crystal; symmetry; case; functional; remark; result
pristine Cu(111); -; reaction Hf(NO3)4 → HfN4O12* (with its ring open), 0.88 nm² surface unit cell; r2SCAN+rVV10; not checked against measurements; reaction energy from the separated reactants to the adsorbed products, with the surface annealed -3.50 eV
bare Si(100), with buckled dimers (p(2×2)) versus dried amorphous SiO2, with strained, exposed Si and 1.4 free OH per nm²; -; initial uptake of Si2H6 with no inhibitor, partial pressure of the precursor: 10 Pa; transition-state theory on HSE06-D3(BJ)//r2SCAN+rVV10 (no better than guessing on published processes); "r2SCAN+rVV10 missed its lab check on sticking probabilities; first steps on ideal surfaces, not a film's selectivity; one patch of a glass that a learned potential made; the slab has a lower form; this approach missed its lab check on selectivity; uptake on dried SiO2 may be too low"; log10 of the uptake rate on bare Si over that on dried SiO2 (400 °C) 4.0
bare monoclinic HfO2(-111); -; reaction Hf(acnac)* + Hacnac(g) → Hf(acnac)2* + H* (on O) (acnac = 4-iminopent-2-en-2-olate) at a top Hf atom (originally bonded to 6 O), 1.31 nm² cell; HSE06-D3(BJ)//r2SCAN+rVV10; "not checked against measurements; a state may be metastable"; energy change on ligand uptake -1.73 eV
In-doped zinc-blende Ga₀.₇₅Sc₀.₂₅N (4.17% of cations replaced); -; σ = 0, single SQS configuration, Ga₃₄Sc₁₂In₂N₄₈; r2SCAN+rVV10; not checked against measurements; a lattice parameter 4.603 Å
initially bare Ge(100), with buckled dimers (p(2×2)), after adsorbing 7.8 H per nm²; -; reaction 1/2 H2(g) → H(surface), 1.28 nm² cell; rev-vdW-DF2//r2SCAN+rVV10; "r2SCAN+rVV10 missed its lab check on metals; a rebuilt layer, which a real surface needn't reach"; "average ΔE of reaction over the coverage range from zero to the present coverage -0.35 eV; incremental reaction energy, averaged from 6.2 per nm² up to this coverage 0.03 eV"
quartz (silicon dioxide); P3₂21; H at an interstitial site (Hᵢ), charge 0, spin 1/2, about C2 symmetry, nucleus: O with 2 Si at 1.61 Å, 2.36 Å from the atom with the most spin, mean of 2 alike; r2SCAN on HSE06 geometries; "this charge is never the stable one; in a test radical the isotropic part was over 25% off the all-electron value"; "isotropic part of the ¹⁷O hyperfine tensor -17.8 MHz; A_dip(¹⁷O) (A∥ = A_iso + 2A_dip) -4.78 MHz"
Sn-substituted beta-Ga₂O₃ (C2/m, Ga-site fraction 1.67%, dopant concentration 6.3×10²⁰ cm⁻³); -; uncharged dopants in a regular array, each next to 6 oxygen atoms, r2SCAN lattice as before doping, mirror-only site symmetry, SOC ignored; TASK on r2SCAN geometries; not checked against measurements; "Fermi energy referenced to the CBM (RBA, dopant-free host, same electron density) 0.773 eV; g(EF) of the undoped host in the rigid-band model at equal electron concentration 1.4e+21 per eV per cm³"
gas-phase oxidative addition of H₂ to Co(CO)₃ to form CoH₂(CO)₃; -; -; ωB97M-V//ωB97X-D3(BJ); -; "Eckart-barrier tunneling enhancement factor at the highest saddle point at 100 °C 1.2; Eckart-barrier tunneling enhancement factor at the highest saddle point at 200 °C 1.1; Eckart-barrier tunneling enhancement factor at the highest saddle point at 300 °C 1.1; Eckart-barrier tunneling enhancement factor at the highest saddle point at 400 °C 1"
a-Al₂O₃ (7.2 OH/nm²); -; "reaction [C2F3O2]* + Mo(CO)6 → [C2F3O2]Mo(CO)5* + CO at a full inhibitor layer of CF3COOH (bound by CF3COOH + OH* → C2O2F3* + H2O; 3.6 per nm²), less one molecule per cell,, 1.11 nm² surface unit cell"; rev-vdW-DF2//r2SCAN+rVV10; "not checked against measurements; one patch of a glass that a learned potential made; the slab has a lower form"; "transition-state level, with the zero of energy at the separated reactants 0.75 eV; ETS − EIS, with the adsorbed state as initial state (IS) 1.53 eV; reaction energy from the separated reactants to the adsorbed products 0.54 eV; ΔE, separated reactants → separated products 0.76 eV"
gas-phase reaction Si(CH3)2(N(CH3)2)2 + B(OH)(OSiH3)2 → Si(CH3)2(N(CH3)2)(OB(OSiH3)2) + HN(CH3)2; -; "second reactant: a molecular model of boron's hydroxyl; surface modeled: silica"; transition-state theory with Eckart tunneling on PW6B95-D3(BJ)//ωB97X-D3(BJ); "not checked against measurements; part of the path wasn't followed, so the barrier may be higher"; "log10 k at 100 °C (high-pressure limit, k in cm³ molecule⁻¹ s⁻¹) -23.0; log10 k at 200 °C (high-pressure limit, k in cm³ molecule⁻¹ s⁻¹) -21.6; log10 k at 300 °C (high-pressure limit, k in cm³ molecule⁻¹ s⁻¹) -20.7; log10 k at 400 °C (high-pressure limit, k in cm³ molecule⁻¹ s⁻¹) -20.1"
gaseous Si(NH2)(NMe2)3; -; name: aminotris(dimethylamino)silane; ωB97X-D3(BJ); -; zero-point vibrational energy 7.537 eV
MoOCl₄(ads) on O-precovered Mo(110) with an O areal density of 10.7 × 10^14 cm⁻²; -; 1.12 nm² surface supercell; rev-vdW-DF2; "this method missed its lab check on clean surfaces; the layer rearranges into a higher form than its reference, and a lower one may exist; a pose with a barely broken bond is lower; an adsorbed state may be short-lived; it may split as it lands; the layer has a lower arrangement that the search missed"; "adsorption energy ΔE_ads (exothermic negative) -2.99 eV; change in adsorption energy relative to the clean surface (positive = weaker binding) 3.09 eV"
CH₃C(C)CH₃/β-Mo₂N(001) (mixed Mo/N termination); -; -; rev-vdW-DF2; -; "sum of net atomic Bader charges over the adsorbate -1.03 e; ΔΦ (after minus before adsorption) at one adsorbate per 1.08 nm² -0.16 eV; highest-frequency harmonic mode of the adsorbate 2970 1/cm"
a-Si₃N₄ with 4.3 NH₂/nm² and 4.3 NH/nm²; -; "surface Si atom (bonded to 4 N, and to F of the adsorbate; 1.7 Å below the adsorbate-free surface's top heavy atom) beside intact adsorbed WF6, coverage 0.86 × 10¹⁴ cm⁻²"; r2SCAN+rVV10; "one small patch, and a learned potential made the glass; the surface is metastable, as it has a lower form; partly dissociated, with a bond stretched by over 18%"; "smallest bond length d(Si–N) 1.73 Å; longest Si–N bond length 1.86 Å; d(Si–F_ads) 1.81 Å"
MoH(ads) on hex. MoSi₂(101̄1) (Si-term.); -; -; RPBE//rev-vdW-DF2; the same calculation in rev-vdW-DF2 missed its lab check; E_form (ref. Mo(s), H₂(g)) 0.75 eV
tetragonal (P42/nmc) phase of Hf₀.₅Zr₀.₅O₂ doped with Mg on 3.12% of cation sites, with 1.56% of the O sites vacant for charge compensation; -; epitaxial constraint: polar phase (001), biaxial strain -2%, orientation of lowest energy for this phase, 1 SQS, Zr₁₆Hf₁₅MgO₆₃; PBEsol; the same calculation in r2SCAN+rVV10 missed its lab check; "mean static dielectric constant at fixed strain 53.3; static εzz at fixed strain (z along both the film normal and the fourfold axis) 19.7; smallest principal component of the clamped static dielectric tensor 19.7; intermediate principal static dielectric constant at constant strain 56.7; highest principal static k value at fixed strain 83.5"
the aqueous cleavage of the Si-N bond of Si(OSi(OH)3)(OH)2-NHSiH3 (a cluster model of nitride with silica on it) by water (helped by H3PO4); -; 3 further explicit waters, etchant at 1 mol/L, associative path; ωB97M-V/SMD//B3LYP-D4; "this method missed its lab check; ωB97M-V's Si-N barriers are far below those from measured etch rates"; "contribution of the gas-phase electronic energy to Δ‡G at T = 25 °C -112.5 kJ mol⁻¹; continuum solvation contribution to the Gibbs energy of activation at 25 °C 61.1 kJ mol⁻¹; ZPE contribution to ΔG‡ at 25 °C 23.8 kJ mol⁻¹; thermal contribution to the activation enthalpy (excluding zero-point energy) at 25 °C -7.1 kJ mol⁻¹; ΔG‡ − ΔH‡ at 25 °C (entropic term, −TΔS‡) 73.8 kJ mol⁻¹"
Hf₂Si₂O₅N₂ in the amorphous state; -; reaction Si-O + HF → Si-F + H-O of one molecule with one Si-O bond, site-averaged over 2 representative bonds; PBE0-D3(BJ) on r2SCAN+rVV10 geometries; "barely checked against measurements; a learned potential made the glass; probably about 0.2 eV too low, to judge by coupled cluster on molecules; the search is unsure in glasses with a metal; many such bonds gave no path; the molecule may have easier ways to react; at some sites the attacked bond doesn't fully break; at some sites a higher saddle may lie on the way"; barrier height ΔE‡ relative to the infinitely separated molecule and glass 0.81 eV
OH overlayer on Rh(211); -; 1.07 nm² surface supercell; rev-vdW-DF2; -; "work function Φ at 0.9 nm⁻² 5.16 eV; layer-averaged Bader charge of the adsorbates at a surface density of 0.9 nm⁻² -0.42 e; work function Φ at 3.7 nm⁻² 5.12 eV; layer-averaged Bader charge of the adsorbates at a surface density of 3.7 nm⁻² -0.42 e; work function Φ at 5.6 nm⁻² 5.03 eV; layer-averaged Bader charge of the adsorbates at a surface density of 5.6 nm⁻² -0.41 e"
InGaZnO₄ (amorphous, low density, 5.53 g/cm³); -; "O atom (bonded to 1 In, 1 Ga and 1 Zn; 3.73 Å from the defect) at an O vacancy holding one H (charge -1; as H on metal; the missing O was bonded to 3 In and 1 Ga; nearest metals Ga at 2.0 Å, In at 2.2 Å, In at 2.3 Å, In at 2.7 Å and In at 3.0 Å)"; LAK on r2SCAN geometries; "such values missed their lab check; a learned potential made the glass; metals trap two of the electrons, and in HSE06 such forms are almost never as stable as charge +1; the sign means little, as η is near 1"; ¹⁷O quadrupolar coupling constant C_Q -4.97 MHz
SiCl₄ adsorbed on hydroxylated hexagonal La₂O₃(0001) with 10.0 OH per nm²; -; intact molecule, surface coverage 0.83 nm^-2; r2SCAN+rVV10; "one of several forms of this termination; the surface is metastable, as it has a lower form; at best metastable, as a reacted form is lower in r2SCAN+rVV10; a bond of the surface opens"; "d_min(Cl_ads-La_surf) 3.14 Å; d_min(Si_ads-O_surf) 1.60 Å; min. d(H···Cl), H-bond with surface O-H as the donor 2.10 Å; largest-magnitude change in Si-Cl bond length on adsorption (signed) 0.335 Å"
bare (100) face of TiN; -; "tricarbonyl(2,3-dimethylbutadiene)ruthenium adsorbed on a full inhibitor layer of bis(dimethylamino)dimethylsilane (bound by SiMe2(NMe2)2 → SiC4H12N* + C2H6N*; 1.1 per nm²), cell footprint 1.78 nm², gas pressure set to 10 Pa"; transition-state theory on rev-vdW-DF2//r2SCAN+rVV10; "not checked against measurements; with estimated vibrations"; lg θeq for molecular adsorption at 250 °C, with no reactions considered -11.2
amorphous InGaZnO_x (In/Ga/Zn molar ratio 3/2/1); -; "O atom (bonded to 3 In and 1 Ga; 3.49 Å from the defect) at interstitial H (charge +1; as a hydroxyl; nearest metals In at 2.4 Å, In at 2.6 Å, Ga at 2.6 Å, Ga at 2.6 Å and Zn at 2.7 Å)"; HSE06 on r2SCAN geometries; "such values missed their lab check; a learned potential made the glass; the sign means little, as η is near 1"; ¹⁷O quadrupolar coupling constant C_Q -1.83 MHz
freestanding rutile-type TiO₂ (P42/mnm) nanosheet with (101) faces and a thickness of 6 cation layers; -; 2×1 cell of area 50 Å², 2 O added to each side in a peroxo configuration; r2SCAN+rVV10; not checked against measurements; "mean cation–O bond length for 2-coordinate O at the surface 1.84 Å; average Bader charge of 2-fold coordinated surface O -1.07 e; mean cation–O bond length for 3-coordinate O at the surface 1.98 Å; average Bader charge of 3-fold coordinated surface O -1.19 e; mean bond length of peroxide O bound to 2 cations (at the surface) 2.09 Å; mean Bader charge of peroxide O bound to 2 cations (at the surface) -0.59 e"
H-covered Si(001)-2×1 with rebonded SB steps; -; "reaction Si3H8(g) + H* → Si2H5* + SiH4(g) (exchange with a surface group; the molecule's Si atom gives one of its own H atoms to the leaving group, and takes the surface's) at a surface Si atom that is rebonded to a step, surface cell area 4.73 nm²"; transition-state theory on r2SCAN+rVV10; not checked against measurements; "log10 r (r in s⁻¹ per free site), from the gas phase at 1 Torr and 400 °C -9.4; log10 r (r in s⁻¹ per free site), from the gas phase at 1 Torr and 600 °C -6.9; log10 r (r in s⁻¹ per free site), from the gas phase at 1 Torr and 800 °C -5.3; log10 r (r in s⁻¹ per free site), from the gas phase at 1 Torr and 1000 °C -4.1; log10 of the rate constant in s⁻¹ from the adsorbed state at 400 °C -1.0; log10 of the rate constant in s⁻¹ from the adsorbed state at 600 °C 2.1"
neutral Cl atom interacting with a neutral Y atom in vacuum; -; most stable electronic state found, E = 0 for the dissociated atoms; scalar-relativistic CCSD(T); not checked against measurements; "pair potential V(r) at r = 1.4 Å 24.20 eV; pair potential V(r) at r = 1.5 Å 14.76 eV; pair potential V(r) at r = 1.6 Å 8.139 eV; pair potential V(r) at r = 1.8 Å 0.223 eV; pair potential V(r) at r = 2 Å -3.491 eV; pair potential V(r) at r = 2.2 Å -4.975 eV"
gas-phase dissociative electron attachment e⁻ + MoO2Cl(NMe2) → MoO2(NMe2)⁻ + Cl; -; -; PBE0-D3(BJ)//ωB97X-D3(BJ); not checked against measurements; thermochemical threshold Eth(0 K) 2.94 eV
tetragonal (P42/nmc) Hf0.5Zr0.5O2; -; clamped to the polar phase's (001) plane at 0% biaxial strain, in its own lowest orientation, one quasi-random Hf16Zr16O64 cell; r2SCAN+rVV10; -; "effective coordination number of Hf 6.4; average bond length lav of Hf 2.134 Å; effective coordination number of Zr 6.5; average bond length lav of Zr 2.147 Å; effective coordination number of O 3.2; average bond length lav of O 2.140 Å"
m-Hf₀.₇₅Zr₀.₂₅O₂ (space group P21/c) with uncompensated oxygen vacancies at 3.12% of oxygen sites; -; σ = 0, single SQS configuration, Hf₂₄Zr₈O₆₂; r2SCAN+rVV10; -; "effective coordination number of Hf 6.7; average bond length lav of Hf 2.127 Å; effective coordination number of Zr 6.0; average bond length lav of Zr 2.135 Å; effective coordination number of O 3.4; average bond length lav of O 2.129 Å"
monoclinic gallium(III) oxide; -; As incorporated on the O sublattice (As_O), O site type: 3 × Ga at mean 1.91 Å, spin polarization 0 μB at q = +1 and 1 μB at q = 0, metastable minimum used for q = +1; HSE06; "a lower electronic state was found; one charge is never the lowest (negative U); one vibration describes it poorly; the host also self-traps holes; such barriers missed their lab check, and real ones can be far lower"; classical hole-capture energy barrier from the crossing of the configuration-coordinate curves, initial charge 0 0.92 eV
gaseous Ir(allyl)(CO)⁻; -; doublet, anion of: (allyl)(carbonyl)iridium; ωB97X-D3(BJ); -; "Hirshfeld partial charge on iridium -0.24 e; Hirshfeld fragment charge q(allyl) -0.42 e; net Hirshfeld charge on coordinated CO -0.34 e; integrated spin density on the Ir atom (Hirshfeld partitioning) 0.64; Hirshfeld spin population on the allyl ligand 0.18; Hirshfeld Nα − Nβ for the carbonyl ligand 0.17"
interstitial O in amorphous In-Ga-O with an In/Ga atomic ratio of 1/1; -; peroxide dumbbell when relaxed at charge 0, O–Ga 2.00 Å and O–In 2.16 Å at one end, O–In 2.22/2.34/2.53 Å at the other, εF at CBM, vs. ½O₂; r2SCAN; "a learned potential made the glass; not checked against measurements, and a related check on crystals missed; a single hole may be bound too weakly; one site in one model"; defect formation energy, q = -1 0.46 eV